Q: What does DFT (r2SCAN) give for normal spinel TiMg2O4 in No. 227?
A: The formation energy from the elements is -3.16 eV atom⁻¹.
Experiment gives it a formation enthalpy of -2164 kJ/mol (298 K).

Q: What does hybrid DFT (HSE06) give for C6H3KN2O4 in No. 9?
A: The high-frequency relative permittivity is 2.59, the n is 1.61, the birefringence magnitude is 0.336, the reflectance R (hν < E_g) is 0.054 and the electronic polarisability is 14.7 Å³ per formula unit.

Task: estimate the DFT (r2SCAN) result for SnLaSbO6 in No. 149 (remark: signs depend on the cell's orientation).
Answer: ionic Pockels tensor component r22^ion 0.42 pm/V and ionic Pockels tensor component r41^ion -0.20 pm/V

Task: estimate the r²SCAN+rVV10 result for In2SrBa2As4 in No. 12.
Answer: lattice vibrational free energy at 50 K 20 meV per atom, lattice vibrational free energy at 100 K 14 meV per atom, lattice vibrational free energy at 200 K -14 meV per atom, lattice vibrational free energy at 298 K -52 meV per atom, lattice vibrational free energy at 600 K -216 meV per atom and lattice vibrational free energy at 1000 K -492 meV per atom

Task: estimate the r²SCAN+rVV10 and r²SCAN result for MoCdTeO6 in No. 113.
Answer: wavenumber of the most intense Raman band 967 1/cm, percentage of the total Raman spectral area in the strongest line 23, absolute Raman efficiency of the dominant peak 600 ×10⁻⁹ per cm per sr, sum of the scattering efficiencies of all Raman lines 2600 ×10⁻⁹ per cm per sr and average high-frequency dielectric constant ε_∞ 4.52

Task: estimate the DFT (r2SCAN) result for Mg2Pb in Fm-3m.
Answer: √⟨u²⟩ per Cartesian component for Mg at 0 K 0.064 Å and √⟨u²⟩ per Cartesian component for Pb at 0 K 0.036 Å

Q: What does HSE06 with spin–orbit coupling give for hole-type charge carriers in HfLa2O5 in No. 62?
A: The Seebeck coefficient (1e+18 cm⁻³ doping, 300 K) is 727 μV K⁻¹, the Seebeck coefficient (1e+19 cm⁻³ doping, 300 K) is 528 μV K⁻¹, the Seebeck coefficient (1e+20 cm⁻³ doping, 300 K) is 331 μV K⁻¹ and the Seebeck coefficient (1e+21 cm⁻³ doping, 300 K) is 138 μV K⁻¹.

Q: What does r²SCAN+rVV10 and r²SCAN give for ZnK2Br4 in No. 4?
A: The single-crystal elastic constant C11 is 23.4 GPa, the single-crystal elastic constant C12 is 8.2 GPa, the single-crystal elastic constant C13 is 11.5 GPa, the single-crystal elastic constant C22 is 23.7 GPa, the single-crystal elastic constant C23 is 8.8 GPa and the single-crystal elastic constant C33 is 25.5 GPa.